First-principles data

Within r2SCAN+rVV10, NdSbTe (space group P4/nmm) is found to have a volume-normalised absorption cross-section of a small spherical particle in water over 400–700 nm of 14 μm²/μm³ and a volume-normalised absorption cross-section of a small spherical particle in water over 700–1350 nm of 7.8 μm²/μm³.

Within r²SCAN, Y2MnRuSi2 (space group P-4m2) is found to have an Y 4d orbital occupancy per atom of 2.1, a band center ε_4d − E_F of occupied Y states of -2.03 eV, a Mn 3d orbital occupancy per atom of 5.6, a band center ε_3d − E_F of occupied Mn states of -2.93 eV, a Ru 4d orbital occupancy per atom of 7.5 and a band center ε_4d − E_F of occupied Ru states of -2.54 eV.

VCa2O4Cl (space group Pbcm) was studied in r²SCAN, where its electron effective mass m* equals 7.10 m0.

Within r2SCAN+U, Na3Fe3P4O16 (space group C2/c) is found to have a maximum sphere-projected spin moment of 4.02 μB and an energy by which the best altermagnetic configuration is favored over the best non-altermagnetic one of -4.2 meV per magnetic atom.

Within r²SCAN, intermetallic Mg12PdCu6 (space group Im-3) is found to have an ε″ (interband, 3 eV) of 4.6 and an ε″ (interband, 5 eV) of 2.6.

K3ScGe2O7 (space group P63/mmc) was studied in r2SCAN+SOC, where its spin-orbit-induced spin splitting in the valence band equals 0.00 meV, its k-linear spin-splitting coefficient of the valence band equals 0.00 eV Å, its conduction band spin-splitting energy equals 0.00 meV and its coefficient α of the linear-in-k spin splitting in the conduction band equals 0.00 eV Å.

Within r²SCAN, tantalum niobium vanadium oxide (Ta3NbV4O20) (space group Pm) is found to have an n-type DOS effective mass of 0.80 m0, an effective conduction band density of states (300 K) of 1.8e+19 per cm³, an energy of the next conduction band above the lowest one of 0.05 eV, a valence-band hole effective mass of 2.8 m0, a m_dh* of 4.8 m0 and an effective density of states at the valence band edge at 300 K of 2.6e+20 per cm³.

The 193Ir Mössbauer spectrum of barium iridium gallium silicide (BaIr2GaSi) (space group P4/nmm) was studied in r²SCAN, where its site-averaged isomer shift δ_IS (rel. to Ir metal) equals 0.55 mm/s.

Within r²SCAN, Co2PS3 (space group P2_1) is found to have an elastic modulus c46 of -5.7 GPa.

manganese tin oxide (MnSn2O6) (space group P4_2/mnm) was studied in r2SCAN+U, where its magnetization equals 0.35 T.

Within r²SCAN, intermetallic SrSc2Zn9 (space group R-3m) is found to have a hyperbolic bandwidth of 0.00 eV and a mean imaginary part of the interband dielectric function from 800 to 2500 nm of 46.

Within r2SCAN+rVV10, C9H10N4O3 (space group P-1) is found to have a ratio of bulk modulus to shear modulus of 2.31, a longitudinal sound velocity v_L of 3.68 km/s, a transverse sound velocity of 1.93 km/s, a mean sound velocity v_m of 2.15 km/s, a Debye temperature (Θ_D) of 304 K and a minimum lattice thermal conductivity of 0.94 W m-1 K-1.

Within r²SCAN, intermetallic ZrZn4 (space group Fm-3m) is found to have an average volume per atom of 15.5 Å^3/atom.

Within r²SCAN, Mg5Pt6Sb (space group Immm) is found to have a volume-normalised absorption cross-section of a small spherical particle in water over 400–700 nm of 18 μm²/μm³ and a volume-normalised absorption cross-section of a small spherical particle in water over 700–1350 nm of 4.7 μm²/μm³.

CoPd (space group Pmma) was studied in r²SCAN, where its ε″ (interband, 3 eV) equals 13 and its ε″ (interband, 5 eV) equals 6.0.

strontium copper scandium telluride (SrCuScTe3) (space group Cmcm) was studied in r2SCAN+rVV10, where its NN Cu–Te separation equals 2.60 Å, its NN Sc–Te separation equals 2.94 Å and its NN Sr–Te separation equals 3.33 Å.

intermetallic Ca3NiIn3Sn2 (space group P-62m) was studied in r²SCAN (remark: metallic, and in good metals electrons carry most of the heat), where its ratio of bulk modulus to shear modulus equals 1.48, its longitudinal sound velocity v_L equals 4.24 km/s, its transverse sound velocity equals 2.53 km/s, its mean sound velocity v_m equals 2.80 km/s, its Debye temperature (Θ_D) equals 286 K and its minimum lattice thermal conductivity equals 0.61 W m-1 K-1.

intermetallic ZrAuAl (space group P-6m2) was studied in r²SCAN, where its NN Au–Al separation equals 2.55 Å and its NN Zr–Au separation equals 3.03 Å.

intermetallic ScZrRu (space group Cmcm) was studied in r²SCAN, where its mean imaginary part of the interband dielectric function from 800 to 2500 nm equals 34.

Within r2SCAN+SOC, KSi2O3N (space group P6_322) is found to have a r2SCAN gap with SOC of 4.60 eV.

Within r²SCAN, intermetallic Sc4In (space group I4/m) is found to have a number of interstitial electrons per formula unit of 0.34.

Within r2SCAN+U shifted to the HSE06 gap, NiTi4O20P4 (space group P2_1/c) is found to have a refractive index n_b at 589 nm of 1.94, a refractive index (589 nm, nearly ⊥ ab plane) of 1.98 and a real part of the refractive index at 589 nm with the electric field 6° off the a axis of 2.06.

Within r²SCAN, intermetallic Rh6PdPt (space group C2/m) is found to have a volume-normalised absorption cross-section of a small spherical particle in water over 400–700 nm of 6.7 μm²/μm³ and a volume-normalised absorption cross-section of a small spherical particle in water over 700–1350 nm of 1.4 μm²/μm³.

Within r2SCAN+rVV10 shifted to the HSE06 gap, CrPSeS3 (space group C2/m) is found to have a calculated energy difference ΔE (absorption onset minus band gap) of 0.15 eV, an E_onset (direct absorption, α = 10/μm) of 2.93 eV, an absorption coefficient at 589 nm from direct transitions of 0.00 per μm and an ideal solar cell efficiency for a 0.5 μm thick absorber with direct absorption only of 12.0 %.

BaZnIn2Al (space group I-4m2) was studied in r²SCAN, where its mean Bader atomic volume of barium equals 28.3 Å³, its mean Bader atomic volume of zinc equals 21.5 Å³, its mean Bader atomic volume of indium equals 30.8 Å³ and its mean Bader atomic volume of aluminum equals 19.6 Å³.

intermetallic VCoRhZn (space group F-43m) was studied in r²SCAN, where its V 3d orbital occupancy per atom equals 3.9, its band center ε_3d − E_F of occupied V states equals -2.45 eV, its Co 3d orbital occupancy per atom equals 7.8, its band center ε_3d − E_F of occupied Co states equals -2.42 eV, its Rh 4d orbital occupancy per atom equals 8.4 and its band center ε_4d − E_F of occupied Rh states equals -3.37 eV.

Within r2SCAN+rVV10, Rb3CmBr6 (space group P2_1/c) is found to have a Rb 4p orbital occupancy per atom of 6.0, a mean energy of the filled rubidium 4p states measured from the valence band edge of -9.11 eV, a per-atom curium 6d orbital population (occupied states) of 1.8, a per-atom curium 5f orbital population (occupied states) of 7.1, an ε_5f − E_VBM (Cm, occupied states) of -1.62 eV and a Br 4p orbital occupancy per atom of 5.6.

Within r²SCAN, TaCoNiIr (space group Pmmm) is found to have an average volume per atom of 13.0 Å^3/atom.

CaZnTeO5 (space group C2/c) was studied in r²SCAN, where its energy above hull (E_hull) equals 22 meV/atom, its cohesive energy equals 4.40 eV/atom, its density equals 5.02 g/cm³ and its E_form (SOC) equals -1.888 eV/atom.

Within r²SCAN, intermetallic Pd2Cu5Ag (space group I4/mmm) is found to have an electronic density of states at the Fermi level N(E_F) of 0.31 per eV per atom.

calcium iron fluoride (CaFeF4) (space group C2/c) was studied in r2SCAN+U, where its NN Fe–F separation equals 2.00 Å and its NN Ca–F separation equals 2.29 Å.

Within r²SCAN, palladium platinum antimonide (Pd8PtSb2) (space group C2/m) is found to have an ε″ (interband, 3 eV) of 12 and an ε″ (interband, 5 eV) of 5.7.